Computed values

1. PdSb5 [P-3m1], spin-paired calculation: r²SCAN formation energy 0.0 eV/atom
2. CaI6Sc2 [P312]: r²SCAN+rVV10 formation energy -1.4 eV/atom
3. Y7C3OI6 [Pmma]: r²SCAN+rVV10 formation energy -1.5 eV/atom
4. CaPd2Tl [Fm-3m]: r²SCAN formation energy -0.5 eV/atom
5. ordered Zr0.875Ti0.125O2 [P1]: r²SCAN formation energy -3.7 eV/atom
6. HgPbTh [P4/nmm]: PBEsol formation energy -0.2 eV/atom
7. AlGaZnZr [Pmmm]: r²SCAN formation energy -0.5 eV/atom
8. AlCu2Ni2 [I4/mmm]: r²SCAN formation energy -0.3 eV/atom
9. BiCZr2 [P63/mmc]: r²SCAN formation energy -0.8 eV/atom
10. PtYbZn [Pnma]: r²SCAN formation energy -1.0 eV/atom
11. CsO4RbSe [P3m1]: r²SCAN formation energy -1.5 eV/atom
12. MgO6P2 [C2/c]: r²SCAN formation energy -2.6 eV/atom
13. BiNbO4 [C2/c]: r²SCAN+rVV10 formation energy -2.3 eV/atom
14. F6MgPo [R-3]: PBEsol formation energy -2.7 eV/atom
15. CoNaSe2 [P-3m1]: r²SCAN formation energy -0.7 eV/atom
16. ordered AlBr1.5Cl1.5 [P31m]: r²SCAN+rVV10 formation energy -1.5 eV/atom